First-principles data

Rb<sub>2</sub>S<sub>2</sub> (P-62m), hydrogen interstitial defect
functional: r²SCAN+rVV10 with HSE06 band edges
unpaired electron number in the q = +1 state: 0.00
unpaired electron number in the q = 0 state: 1
unpaired electron number in the q = -1 state: 0.00

diamond-cubic C, hydrogen hopping between interstitial positions, charge state +1
functional: HSE
E<sub>mig</sub> for diffusion in three dimensions: 0.15 eV

InAlO<sub>3</sub> (10-11) (P6<sub>3</sub>/mmc), terminated by half a plane of In, with 2 O beneath
functional: r²SCAN
surface energy γ: 1.54 J/m^2

Sr<sub>2</sub>Zn<sub>2</sub>Sb<sub>2</sub>O (10-11) (P6<sub>3</sub>/mmc), terminated by half a plane of SrZn<sub>2</sub>, with O beneath, from the bulk band edges
functional: r²SCAN
electron affinity: 2.18 eV

Er<sub>3</sub>CuSiS<sub>7</sub> (11-20) (P6<sub>3</sub>), terminated by Er (out of ErS), with Er, S (out of ErS) and 2 S beneath, from the bulk band edges
functional: HSE
remark: 4f levels left out
ionization energy: 4.77 eV

EuCuO<sub>2</sub> (01-12) (R-3m), O-terminated, with EuCu beneath
functional: r²SCAN
surface energy γ: 0.64 J/m^2

thiospinel NiCo<sub>2</sub>S<sub>4</sub> (110), NiCoS<sub>2</sub>-terminated, with S beneath
functional: r²SCAN
vacuum work function: 5.40 eV

Sc6Rh7Al16 (Fm-3m), (111) surface, ending in 3 Sc over 3 Al and, on the other side, ending in 3 Al over Rh4Al2
functional: r²SCAN
average surface energy of the two slab faces: 1.68 J/m^2
average tensile surface stress (τ<sub>11</sub> + τ<sub>22</sub>)/2: 1.9 N/m

Pb<sub>3</sub>SnTe<sub>4</sub> (001) (P4/mmm), PbTe-terminated, with SnTe beneath, from the bulk band edges
functional: r²SCAN+rVV10
ionization energy: 4.01 eV

SrGaAlS4 (P4/nbm), self-trapped hole
functional: r²SCAN
self-trapping energy: 0.10 eV
E<sub>t</sub> − E<sub>v</sub>: 0.78 eV
distortion energy E<sub>dist</sub>: 0.68 eV

CaYCuTeSe<sub>2</sub> (Cmcm), zirconium atom occupying an yttrium lattice site
functional: r²SCAN+rVV10 with HSE06 band edges
remark: further charges may be stable
(0/+) donor level above the valence band: 0.96 eV
(0/+) donor level below the conduction band: 0.51 eV

MgHfMoO6 (P42nm), Hf vacancy, in the growth that favours it most
functional: r²SCAN with HSE06 band edges
remark: further charges may be stable
formation energy at the VBM for charge state +1: 3.56 eV
formation energy at the VBM for charge state 0: 4.70 eV
formation energy at the VBM for charge state -1: 6.02 eV
formation energy at the VBM for charge state -2: 7.71 eV
formation energy at the VBM for charge state -4: 9.08 eV

DyP<sub>5</sub> (010) (P2<sub>1</sub>/m), terminated by half a plane of DyP, with P beneath
functional: r²SCAN
surface energy γ: 0.96 J/m^2

orthorhombic Co<sub>2</sub>P (100), Co-terminated, with Co, P, P, Co, Co and Co beneath
functional: r²SCAN
surface energy γ: 1.94 J/m^2

Bi<sub>10</sub>Mo<sub>3</sub>O<sub>24</sub> (100) (C2), O-terminated, with Bi and O beneath, from the bulk band edges
functional: r²SCAN
ionization energy: 6.51 eV

ZrNiGa (11-21) (P-62m), NiGa-terminated, with Zr beneath and, on the other side, terminated by 2 Ni, with 2 Zr beneath
functional: r²SCAN
average surface energy of the two slab faces: 1.88 J/m^2
average tensile surface stress (τ<sub>11</sub> + τ<sub>22</sub>)/2: 1.9 N/m